{"compound": "NiH", "space_group": "Fm-3m", "system": "(110) surface, 3.9 Å film", "method": "PBEsol", "density of electronic states g(E) within roughly 0.2 eV on either side of the Fermi level [states/eV per atom]": 1.003}
{"compound": "Ba₂Sb", "space_group": "No. 139", "system": "(100) slab, 7.9 Å thick film", "method": "LDA", "density of electronic states g(E) within roughly 0.2 eV on either side of the Fermi level [states/eV per atom]": 0.626}